Simulation summary

Within hybrid DFT (HSE06), Cu on Si's site in GeSi3 (P-4m2) (an ordered alloy, on the 2g site with 2 Si + 2 Ge neighbours at a mean 2.38 Å) (remark: this method missed its lab check on levels) is found to have a FWHM at 300 K of the luminescence from hole capture by a centre of charge -1 of 0.17 eV. Within DD-RSH-CAM, substitutional palladium on the magnesium site in ordered Mg0.5Zn0.5O (No. 26) (chemically ordered alloy) is found to have an emission FWHM at 300 K for electron capture in charge state +1 of 0.67 eV. A platinum interstitial in ordered Mg0.75Cd0.25Te (No. 215) (chemically ordered alloy) was studied in hybrid DFT (HSE06) (remark: a lower state may be missing; this method missed its lab check on levels), where its emission FWHM at 300 K for electron capture in charge state +1 equals 0.35 eV. Within hybrid DFT (HSE06), substitutional platinum on the zinc site in zinc-blende ZnSe is found to have a FWHM at 300 K of the luminescence from hole capture by a centre of charge -1 of 0.28 eV. Within DD-RSH-CAM, substitutional tantalum on the indium site in ordered In0.5Al0.5P (No. 115) is found to have a FWHM at 300 K of the luminescence from hole capture by a centre of charge 0 of 0.22 eV. Substitutional platinum on the aluminum site in ordered In0.25Al0.75P (No. 215) (chemically ordered alloy) was studied in hybrid DFT (HSE06), where its FWHM at 300 K of the luminescence from hole capture by a centre of charge -1 equals 0.27 eV. Within hybrid DFT (HSE06), Ge on P's site in Ga3AlP4 (P-43m) (an ordered alloy) (remark: not checked against measurements) is found to have an emission FWHM at 300 K for electron capture in charge state 0 of 0.33 eV. Within hybrid DFT (HSE06), substitutional rhodium on the magnesium site in ordered Mg0.5Zn0.5Se (No. 115) (chemically ordered alloy) is found to have a FWHM at 300 K of the luminescence from hole capture by a centre of charge -1 of 0.35 eV.